Computed values

compound & system & method & remark & quadrupole coupling C_Q of ⁷¹Ga [MHz] \\
\hline
a-GaZnO (Ga:Zn = 1:5) & Ga atom (bonded to 4 O; to 5 O without the defect; 2.40 Å from the defect) at an O vacancy (charge +2; the missing O was bonded to 1 Ga and 3 Zn; nearest metals Zn at 2.1 Å, Zn at 2.2 Å, Zn at 2.3 Å, Ga at 2.4 Å and Zn at 3.5 Å) & HSE06 on r2SCAN geometries & such values missed their lab check; a learned potential made the glass; includes a lasting rearrangement of the glass; the sign means little, as η is near 1 & 13.1 \\
amorphous InGaZnO4 & Ga atom (bonded to 5 O at 1.82 to 2.04 Å), quenched, defect-free, sample ID 5 & HSE06 on r2SCAN geometries & such values missed their lab check; a learned potential made the glass; the sign means little, as η is near 1 & -9.3 \\